With MEAM (force field), we obtain for a (1 1 0)-oriented surface of bcc lithium metal (film thickness 4.9 Å) an E_surf of 0.37 J/m2.
Calculations on a (1 1 0)-oriented surface of Cr₂In (space group I4/mmm, tetragonal) (film thickness 8.5 Å) with SevenNet-l3i5 (machine-learned potential) yield an E_surf of 1.60 J/m2.
With PET-OMat-S (machine-learned potential), we obtain for a (0 1 0)-oriented surface of CoPtSi₂ (space group Pmc2₁, orthorhombic) (film thickness 5.9 Å) an E_surf of 1.95 J/m2.
Calculations on the (110) surface of VFeCoSi (space group F-43m) (4.0 Å film) with DFT (PBEsol) (remark: doubtful: it includes the strain energy of another functional's geometry) yield an E_surf of 2.62 J/m2.
With DFT (LDA), we obtain for the (001) surface of TiGe2O6 (space group C2) (5.8 Å film) (remark: doubtful: it includes the strain energy of another functional's geometry) an E_surf of 1.51 J/m2.
With rVV10, we obtain for the (11-20) surface of WC-type NbN (space group P-6m2) (8.8 Å film) (remark: doubtful: it includes the strain energy of another functional's geometry) an E_surf of 3.19 J/m2.
With PBE+rVV10L, we obtain for a (1 1 0)-oriented surface of W₃Mo₂ (space group C2/m, monoclinic) (film thickness 8.4 Å) (remark: doubtful: it includes the strain energy of another functional's geometry) an E_surf of 3.67 J/m2.
Calculations on the (010) surface of GeSnO4 (space group Cmmm) (13.1 Å film) with PBE+D3(BJ) (remark: doubtful: it includes the strain energy of another functional's geometry) yield an E_surf of 1.30 J/m2.